Simulation summary

ωB97X-D3(BJ) run on gaseous TaCl5(C2H4), name: pentachloro(ethylene)tantalum finished: ∠(Cl–Ta–Cl)_max = 170 degrees
ωB97M-V//r2SCAN+rVV10 run on GeH4 on clean Si0.5Ge0.5(100)-p(2×2) with buckled dimers, adsorbed as the whole molecule, 0.82 per square nanometre (remark: the same calculation in r2SCAN+rVV10 missed its lab check; one random arrangement of the alloy) finished: adsorption energy, negative when adsorption is favourable = -0.56 eV
harmonic transition-state theory on RPBE//rev-vdW-DF2 run on MoOI3* → MoI3* + O* on Mo(110) (remark: further bonds break past the saddle) finished: 200 °C forward rate constant, log10(k/s⁻¹) = 12.4, 300 °C forward rate constant, log10(k/s⁻¹) = 12.4, 400 °C forward rate constant, log10(k/s⁻¹) = 12.4
RPBE//rev-vdW-DF2 run on MoSi2(110) surface step CH3CH(a) → CH2CH(a) + H(a) (tetragonal phase, Mo/Si-terminated) finished: activation barrier relative to the adsorbed reactant = 0.66 eV
r2SCAN with semicore states run on amorphous In-Zn-O with In:Zn = 1:3, Zn atom (bonded to 4 O at 1.96 to 2.10 Å) (the lower in coupling of 2 such), quenched sample no. 4, free of defects (remark: such values missed their lab check; a learned potential made the glass) finished: zinc-67 quadrupolar coupling C_Q = 16.0 MHz
rev-vdW-DF2//r2SCAN+rVV10 run on amorphous Ta2O5 with 4.7 OH per nm², reaction O-H* + MoO2Br2 → O-MoOBr2(OH)*, 1.27 nm² cell (remark: r2SCAN+rVV10 missed its lab check on barriers; a higher saddle may lie on the way; one patch of a glass that a learned potential made; other bonds change too; the slab has a lower form) finished: ΔE‡ relative to the separated reactants = -1.19 eV
HSE06 run on Te vacancy filled by CN in a freestanding 2H-MoTe2 monolayer (remark: a lower bound, as the guest's own compounds aren't counted; not checked against measurements) finished: neutral formation energy, Mo-rich, with C from graphite and N from N2 gas = 2.16 eV, neutral formation energy, Te-rich, with C from graphite and N from N2 gas = 2.66 eV
PBEsol run on monoclinic P21/c HfO2 with 3.12% cation-site Ba doping and 1.56% of O sites vacant for charge compensation, epitaxial constraint: polar phase (001), biaxial strain 0%, orientation of lowest energy for this phase, 1 SQS, Hf31BaO63 (remark: not checked against measurements) finished: short lattice constant of the pseudocubic cell = 5.020 Å, pseudocubic lattice parameter bpc, with apc ≤ bpc ≤ cpc = 5.249 Å, longest cell edge in the pseudocubic setting = 5.270 Å
r2SCAN+rVV10 run on ZrO2 (polar orthorhombic, Pca2_1) co-doped with La on 12.5% and Ti on 6.25% of cation sites, with charge-compensating vacancies on 3.12% of the O sublattice, unstressed, disorder represented by a single Zr26La4Ti2O62 quasirandom cell (remark: the polar phase is strongly distorted) finished: average volume per cation = 34.91 Å³, mean anion polar displacement (fluorite reference) = 0.170 Å
r2SCAN (VASP) run on Ru in Fm-3m, Cd_Ru at the (111) intrinsic stacking fault (remark: this method missed its lab check; the reference site may not be converged) finished: change in fault energy per 1% of sites, estimated for a dilute random solid solution = 31.1 mJ/m²
PBE0-D3(BJ)//ωB97X-D3(BJ) run on gas-phase dissociative ionization e⁻ + TMCTS → C4H15O4Si4 (SMILES C[Si]1O[SiH](C)O[SiH](C)O[SiH](C)O1) + H⁺ + 2 e⁻, parent molecule: 2,4,6,8-tetramethylcyclotetrasiloxane (remark: not checked against measurements) finished: thermochemical onset at 0 K = 17.47 eV
ωB97M-V/SMD//B3LYP-D4 run on TS1 structure on the aqueous-phase pathway for Ge–Si scission of GeH(OH)2-SiH3 (a molecular model of SiGe) by the HF2⁻ anion, 3 further explicit waters, etchant at 1 mol/L, direct path with no adduct; at this point: Ge-F forms, Ge-Si breaks and 2 H transfers finished: Wiberg bond index (WBI) for the Ge-Si bond to the departing group = 0.12, IAO-derived charge of the germanium center = 1.49 e, IAO atomic charge on the departing Si atom = -0.28 e, Wiberg bond index of the forming Ge–F bond = 0.56
HSE06 run on bixbyite In2O3 in Ia-3, defect pair of a F interstitial and a F interstitial, charge -1, spin 1/2, about C1 symmetry, nucleus: In with 6 O at 2.07 to 2.21 Å, 2.13 Å from the atom with the most spin (remark: the isotropic part lacks core polarization) finished: smallest-magnitude principal component of the indium-115 hyperfine interaction = -90.7 MHz, ¹¹⁵In A-tensor principal component (middle in magnitude) = -93.4 MHz, principal ¹¹⁵In hyperfine coupling constant of largest magnitude = -98.3 MHz
r2SCAN run on amorphous In-Ga-Zn oxide (In:Ga:Zn = 3:2:1), O atom (bonded to 2 In, 1 Ga and 1 Zn; to 1 In, 1 Ga and 1 Zn without the defect; 3.71 Å from the defect) at an O vacancy (charge 0; the missing O was bonded to 2 In and 1 Zn; nearest metals In at 1.6 Å, In at 2.3 Å, Ga at 2.8 Å, Zn at 2.9 Å and Ga at 3.4 Å) (remark: not checked against measurements; a learned potential made the glass; with the core hole its sign may differ) finished: initial-state O 1s binding energy relative to the average for oxygen in the defect-free film = -0.15 eV, defect-induced initial-state shift in the O 1s binding energy of the same atom = 0.25 eV
ωB97M-V//ωB97X-D3(BJ) run on dissociative electron attachment to gas-phase B(NH2)2 forming NH2⁻ and B(NH2) (remark: not checked against measurements) finished: thermochemical onset at 0 K = 3.14 eV
r2SCAN+rVV10 run on α-cristobalite SiO2 (101) with silanol number αOH = 4.9 nm⁻² (single silanols), surface O atom (bonded to Si, and to Mo of the adsorbate; 0.3 Å below the adsorbate-free surface's top heavy atom) beside the adsorbed product of the step O-Mo(NtBu)2(NMe2)* → O-MoH(NtBu)2* + MeN=CH2 (earlier: Mo(NtBu)2(NMe2)2 binds at O-H and loses NMe2 as HNMe2), adsorbate coverage of 0.61 per nm² (remark: the product may have lower forms) finished: d_O-Si = 1.60 Å, interatomic distance of the O-Mo bond (substrate to adsorbate) = 1.94 Å
HISS run on HfZrO4 in Pc, Mn on Hf's site, net spin 3 μB at charge 0 and 4 μB at charge -1 (remark: such values missed their lab check) finished: emission bandwidth at 0 K for electron capture by a center of charge 0 = 0.69 eV
r2SCAN run on In-Ga-Zn oxide (amorphous, 3:1:1 metal atomic ratio), O atom (bonded to 2 In and 1 Zn; 3.27 Å from the defect) at an O vacancy holding one H (charge +1; as H on metal; the missing O was bonded to 2 In and 1 Zn; nearest metals In at 1.9 Å, In at 2.2 Å, Zn at 3.0 Å, Ga at 3.2 Å and In at 3.7 Å) (remark: such values missed their lab check; a learned potential made the glass; includes a lasting rearrangement of the glass) finished: ¹⁷O quadrupole coupling constant (C_Q) = 5.05 MHz, ηQ = 0.49
ωB97X-D3(BJ) run on transition state of the gas-phase reaction HfCpCl3 + Si(OH)3(Si(OH)3) → Hf(Si(OH)3)CpCl2 + SiCl(OH)3, singlet path; second reactant: a molecular model of an oxygen vacancy, which is an Si-Si bond; surface modeled: silica (remark: another of the model's groups binds in the highest saddle, which may lie too low) finished: length of the developing silicon–chlorine bond = 2.22 Å, forming-bond Si-Cl Mayer BO = 0.83
r2SCAN with a full core hole run on amorphous Ga2O3, O atom (neighbours Ga at 1.85 Å (which has 4 O), Ga at 1.89 Å (5 O), Ga at 2.04 Å (5 O); 2.37 Å from the defect) at an O vacancy (charge +2; the missing O was bonded to 3 Ga; nearest metals Ga at 2.1 Å, Ga at 2.1 Å, Ga at 2.3 Å, Ga at 2.7 Å and Ga at 3.1 Å), 1 eV broadening, energy scale calibrated to ZnO's measured peak (remark: not checked against measurements; a learned potential made the glass) finished: cross section at the 1st of 2 maxima in the O K-edge NEXAFS spectrum = 1.35 Mb, σ_abs at O K-edge peak 2 of 2 = 0.77 Mb
HSE06 run on O vacancy in the vicinity of the a-InGaZnO4/a-SiO2 interface (model no. 2), z = 4.2 Å into a-InGaZnO4 (z = 0 at interface 1), bonding neighbors: 3 Ga (remark: one site in one model; one charge is only metastable; the glass itself may hold the carrier; includes a wider rearrangement of the stack; not converged with the cell's size; a lower structure may be missing; this method missed its lab check; includes rebonding) finished: optical (vertical) transition level ε_opt(+1→+2) with respect to the valence band maximum of amorphous InGaZnO4 = 1.04 eV, energy gained by relaxing the defect in charge state +2 from the geometry of charge state +1 = 2.29 eV, ΔQ between the relaxed geometries of charge states +2 and +1 = 26.9 amu^½ Å
rev-vdW-DF2//r2SCAN+rVV10 run on InF3(01-12), reaction InBr* + F* + SiBr4(g) → InBr2* + SiFBr3(g) at a top In atom (originally bonded to 6 F), 1.17 nm² cell (remark: not checked against measurements; a state may be metastable) finished: reaction energy for uptake of the ligand = -0.60 eV
r2SCAN-D4//ωB97X-D3(BJ) run on gas-phase dissociative ionization e⁻ + PH2Me → PH2 + CH3⁺ + 2 e⁻ (remark: not checked against measurements) finished: thermochemical onset at 0 K = 12.90 eV
r2SCAN+rVV10 run on Sr (single atom) / free-standing pristine 1L 1T-TiS2, transition-state structure for through-plane migration across the sheet finished: distortion energy of the sheet = 5.45 eV